Calculated properties

[PET-MAD-S 1.6 (machine-learned potential)] Al5As3Sb2 in #44: atomic volume = 25.4 Å^3/atom
[MS2] Zr2SnC MAX phase in #194: electronic density of states near the Fermi level (within about 0.2 eV) = 0.390 states/eV per atom
[DFT-HSE06] Ru3RhSn8 in #89, +2% isotropic strain within the (100) plane: atomic volume = 19.8 Å^3/atom
[DFT-PBEsol] SrCaSn2Te4 in #10 (remark: doubtful): static dielectric constant κ = 33.3
[HISS] BeO in #136, +4.5% axial strain along [100] at fixed cross-section: theoretical min. direct gap = 9.920 eV [measured: unstrained BeO (P63mc): band gap 10.6 eV]
[AM05] AgCuSc2Se4 in #121, under uniaxial strain of +0.75% in the [001] direction: atomic volume = 25.3 Å^3/atom
[DFT-PBEsol] Mn3Co in #194: enthalpy of formation = -0.10 eV per atom
[DFT-r2SCAN] Cd4Sn2SeTe5 in #156: atomic volume = 28.5 Å^3/atom
[DFT-PBEsol] rock-salt MgS in #225: mean κ_lat (T = 300 K) = 18.18 W/(m K), lattice thermal conductivity (κxx + κyy + κzz)/3 at 300 K with one isotope per element = 19.13 W/(m K)
[AM05] Mg2TeS in P-4m2: atomic volume = 27.8 Å^3/atom
[DFT-r2SCAN] RuAl3 in P-3m1: electronic density of states near the Fermi level (within about 0.2 eV) = 0.510 states/eV per atom, directionally averaged bare plasma frequency = 7.086 eV, intraband plasma frequency ωp (E ∥ ab) = 6.707 eV, bare c-axis plasma frequency ωp,c = 7.788 eV, ρ × λ (directional average) = 8.060 10⁻¹⁶ Ω m², ρλ figure of merit for basal-plane transport = 8.758 10⁻¹⁶ Ω m²
[HSEsol] HfTe4 in P4/mcc: electronic density of states near the Fermi level (within about 0.2 eV) = 0.114 states/eV per atom
[DFT-HSE06] Cs2PtF6 in #225: atomic volume = 21.4 Å^3/atom
[DFT (LDA)] Na2ThBr3Cl3 in #157 (remark: doubtful): electron effective mass m* = 5.23 m_e
[r2SCAN+rVV10] TlSiTe3 in #12: average of the 6 shortest interatomic distances from the Tl site = 3.096 Å
[DFT-PBEsol] LaNiCuGa in #160, under uniaxial strain of -1.5% in the [1-100] direction: frequency of the lowest Γ-point optical mode (negative values denote imaginary frequencies) = 85.45 1/cm
[HSE06+BSE] B3 BeSe, shear strain of +1.12% between the [001] and [110] directions: n at 589 nm including e–h interaction = 2.637
[HSEsol+SOC] SrCaCdTeO6 in Cm, on the lattice of SrCaMgTeO6: theoretical E_gap = 4.31 eV
[DFT (LDA)] ZrTiMo in #156: electronic density of states near the Fermi level (within about 0.2 eV) = 1.021 states/eV per atom, average electron speed at the Fermi level = 2.741 10⁵ m/s
[MACE-MPA-0 (machine-learned potential)] Mg2Cd2HgSe5 in #44: frequency of the lowest Γ-point optical mode (negative values denote imaginary frequencies) = 25.34 1/cm
[DFT-r2SCAN] MnCu in #123: magnetic moment per atom = 0.00 μB/atom
[HSE06+BSE] c-BN, +3.6% axial strain along [111] at fixed cross-section: n at 589 nm including e–h interaction = 2.254 [measured: unstrained BN (zincblende, F-43m): refractive index 2.117 (nominally at 540-590 nm)]
[DFT-PBEsol] N2Se3O2 in #15 (remark: doubtful: it includes the strain energy of another functional's geometry): enthalpy of formation = 0.23 eV per atom
[DFT-r2SCAN] B2 MgLa in Pm-3m: theoretical E_gap = 0.00 eV [measured: band gap 0 eV (a metal, no gap)]